Simulation summary

1. Al3Sc2N5 (Imm2): DFT (PBEsol) (remark: doubtful) harmonic average of the effective mass of holes over crystal directions 4.143 m0
2. TlYTe2 (C2/m): DFT (PBEsol) a 7.548 angstrom, b-axis length 4.364 angstrom, c lattice constant 8.391 angstrom, density ρ 6.910 g cm⁻³, average nearest-neighbour interatomic distance 3.143 angstrom, mean separation ⟨d⟩ between tellurium and its 6 closest neighbors 3.222 angstrom [experiment: TlYTe2 (α-NaFeO2 type, R-3m): density 6.49 g/cm³ (X-ray density)]
3. Au2AgPd6Mg3 (C2/m): PET-OMAD-S (machine-learned potential) mean atomic volume 15.5 Å³ per atom
4. MgAg2TiSe4 (I-4): evGW0@r2SCAN calculated VBM–CBM gap 2.58 eV
5. Cd2ZnSe3 (I-4m2), at 3 GPa: r2SCAN meta-GGA a 4.136 angstrom, c lattice constant 17.87 angstrom, density ρ 5.727 g cm⁻³, average nearest-neighbour interatomic distance 2.523 angstrom, smallest first-neighbour distance of selenium 2.442 angstrom, largest Se–ligand distance in the first coordination shell 2.607 angstrom
6. Ga2AlBP4 (Amm2): DFT (PBEsol) ΔEf -0.28 eV atom⁻¹
7. Y2C3N6 (C2/m): HISS calculated Eg (direct) 4.351 eV, modulus of rigidity (Hill average) 50.24 GPa, Hill-averaged Young's modulus 131.2 GPa, polycrystalline Poisson's ratio ν (Hill average) 0.306, longitudinal acoustic velocity (polycrystalline average) 7.101 km s⁻¹, isotropic aggregate VS 3.753 km s⁻¹
8. Sr2Ta2O7 (C2/m): mTASK calculated VBM–CBM gap 5.96 eV [experiment: Sr2Ta2O7 (Cmcm): band gap 4.6 eV (powder)]
9. HgCd2Mg2SeTe4 (Cm): r2SCAN meta-GGA lowest ω_opt(Γ) (< 0 if imaginary) 20.96 cm⁻¹
10. Si2CGe (Fmm2): HSE06 hybrid DFT (remark: without LO-TO splitting) highest optical phonon frequency at Γ 717 cm⁻¹
11. zinc blende SiGe (F-43m), under uniaxial strain of +2.25% in the [110] direction, other dimensions fixed: Tersoff (force field) energy relative to the unstrained structure 5.580 meV/atom, uniaxial stress (+ tensile, − compressive) 3.688 GPa
12. Al8HfY3 (P3m1), at the lattice parameters of Sc3HfAl8: r2SCAN meta-GGA DOS within ~0.4 eV of EF 0.446 states/eV per atom
13. In2SnS (I-42d): PET-OMAD-S (machine-learned potential) mean atomic volume 30.5 Å³ per atom
14. NiTaGe2 (P4/mmm): r2SCAN meta-GGA ΔEf 0.11 eV atom⁻¹
15. SiGe5P8 (Cc): r2SCAN meta-GGA density ρ 3.469 g cm⁻³, average nearest-neighbour interatomic distance 2.298 angstrom, a 9.915 angstrom, b-axis length 17.14 angstrom, c lattice constant 7.200 angstrom, cell angle beta (conventional cell) 90.51 deg
16. VN (I4/mmm), at the lattice parameters of FeN: DFT (PBEsol) calculated VBM–CBM gap 0.00 eV [experiment: unstrained VN (NaCl type, Fm-3m): band gap 0 eV (a metal, no gap)]
17. Zn3SnSe4 (I-42m): PET-OMat-S (machine-learned potential) (remark: without LO-TO splitting) highest optical phonon frequency at Γ 199 cm⁻¹
18. VLiSe3 (Cm): BEEF-vdW (remark: without LO-TO splitting) highest optical phonon frequency at Γ 398 cm⁻¹
19. In5GaSe3S3 (P3m1), +1.5% biaxial strain in the (0001) plane: rVV10 lowest ω_opt(Γ) (< 0 if imaginary) 17.05 cm⁻¹
20. In4N2PAs (I-4), +1.5% biaxial strain in the (001) plane: DFT (PBEsol) (remark: without LO-TO splitting) highest optical phonon frequency at Γ 491 cm⁻¹
21. Ga3AlRb4Si2Ge2 (Imm2), +0.8% uniaxial strain parallel to [001]: r2SCAN meta-GGA (remark: without LO-TO splitting) highest optical phonon frequency at Γ 432 cm⁻¹
22. AcSCl (F-43m), under biaxial strain of +1% in the (111) plane: PET-OMat-S (machine-learned potential) energy relative to the unstrained structure 1.185 meV/atom, mean in-plane stress σ∥ (positive = tensile) 0.637 GPa
23. InPd (R-3m): vdW-DF3-opt2 mean atomic volume 18.2 Å³ per atom
24. YAuSi (P-62m): HSE06 hybrid DFT DOS within ~0.2 eV of EF 0.124 states/eV per atom